Crystal	Space group	System	Theory	Remark	Result
monoclinic HfO2	P21/c	interstitial boron atom, net spin 1 μB at charge 0 and 0 μB at charge -1	DD-r2SCAN	one charge is never the lowest (negative U); one vibration describes it poorly; such barriers missed their lab check, and real ones can be far lower	classical activation energy for electron capture at charge 0, from the CC diagram 0.00 eV; Marcus electron-capture barrier, q = 0 0.00 eV
beta-Si3N4	P63/m	As on N's site, on the N site with 3 Si neighbours at a mean 1.74 Å, net spin 0 μB at charge 0 and 1 μB at charge -1	HISS	one charge is never the lowest (negative U); from an extrapolated curve; such barriers missed their lab check, and real ones can be far lower	classical activation energy for electron capture at charge 0, from the CC diagram 0.15 eV; Marcus electron-capture barrier, q = 0 0.17 eV; Marcus barrier for hole capture in charge state -1 2.05 eV
4H-SiC	P63mc	interstitial N, net spin 1 μB at charge 0 and 0 μB at charge -1, in a metastable form at charge 0	r²SCAN	such barriers missed their lab check, and real ones can be far lower	classical activation energy for electron capture at charge 0, from the CC diagram 0.09 eV; Marcus electron-capture barrier, q = 0 0.00 eV; hole capture barrier Eb (classical, CCD, initial charge state q = -1) 0.22 eV; Marcus barrier for hole capture in charge state -1 0.02 eV
diamond cubic Si	Fd-3m	vacancy of Si next to interstitial Li, net spin 2 μB at charge -1 and 1 μB at charge -2	DD-r2SCAN	the spin is unsure; from an extrapolated curve; such barriers missed their lab check, and real ones can be far lower	hole capture barrier Eb (classical, CCD, initial charge state q = -2) 1.63 eV
monoclinic O2Zr	-	rhodium substituting for zirconium, net spin 3 μB at charge +2 and 2 μB at charge +1	DD-r2SCAN	the same atoms are lower as another defect; the carrier changes its orbital on the way; the host also self-traps holes; from an extrapolated curve; such barriers missed their lab check, and real ones can be far lower	hole capture barrier Eb (classical, CCD, initial charge state q = +1) 0.02 eV
hexagonal GaN	-	iron substituting for gallium, net spin 5 μB at charge 0 and 4 μB at charge -1	DD-r2SCAN	this level is far from its measurements; such barriers missed their lab check, and real ones can be far lower	classical activation energy for electron capture at charge 0, from the CC diagram 0.00 eV; Marcus electron-capture barrier, q = 0 0.00 eV
beta-Ga2O3	C2/m	chromium substituting for gallium, on the Ga site with 4 O neighbours at a mean 1.84 Å, net spin 1 μB at charge +2 and 2 μB at charge +1, in a metastable form at charge +1	DD-r2SCAN	such barriers missed their lab check, and real ones can be far lower	classical activation energy for electron capture at charge +2, from the CC diagram 1.56 eV; Marcus electron-capture barrier, q = +2 1.75 eV
alpha-quartz SiO2	P3221	Re on Si's site, net spin 4 μB at charge -1 and 3 μB at charge -2, in a metastable form at charge -1	DD-r2SCAN	a lower electronic state was found; one vibration describes it poorly; such barriers missed their lab check, and real ones can be far lower	classical activation energy for electron capture at charge -1, from the CC diagram 0.05 eV; Marcus electron-capture barrier, q = -1 0.05 eV; Marcus barrier for hole capture in charge state -2 2.21 eV
InGaZnO4	P2/m	N on O's site, with its cations ordered, on the O site with 2 Ga + 2 Zn neighbours at a mean 2.03 Å, net spin 2 μB at charge +1 and 1 μB at charge 0, in a metastable form at charge +1	DD-r2SCAN	one charge is never the lowest (negative U); from an extrapolated curve; such barriers missed their lab check, and real ones can be far lower	hole capture barrier Eb (classical, CCD, initial charge state q = 0) 0.00 eV